Crystal & Space group & System & Functional & Result \\
\hline
dinickel silicide & Fm$\bar{3}$m & lattice fixed to that of Pd$_{2}$Si & DFT-PBEsol & mean distance to the nearest neighbour 2.450 Å; mean distance from the Ni site to its 4 nearest neighbours 2.450 Å \\
Hf$_{4}$N$_{3}$ & C2/m & -3% biaxial strain parallel to (001), zero out-of-plane strain & DFT-r2SCAN & mean distance to the nearest neighbour 2.192 Å; shortest distance from N to its first shell of neighbours 2.185 Å; longest distance from N to its first shell of neighbours 2.249 Å \\
IrCo2Ni8 & C2/m & -3% uniaxial strain along [010], other dimensions held & DFT-PBEsol & mean distance to the nearest neighbour 2.412 Å; shortest distance from Ni to its first shell of neighbours 2.402 Å; longest distance from Ni to its first shell of neighbours 2.564 Å \\
BaZn2Bi2 & I4/mmm & +1.5% uniaxial strain along [110], other dimensions held & DFT-r2SCAN & mean distance to the nearest neighbour 2.921 Å; shortest distance from Bi to its first shell of neighbours 2.981 Å; longest distance from Bi to its first shell of neighbours 2.981 Å \\